Task: estimate the r2SCAN+SOC result for I1 O4 Pb1 Re1 (Pmn21).
Answer: valence spin splitting 8 meV, valence spin splitting coefficient α 0.16 eV Å and conduction spin splitting 510 meV